Computed values

Q: What does MACE-MPA-0 (machine-learned potential) give for intermetallic LaIrPt in Imma, orthorhombic?
A: The K0 is 156 GPa.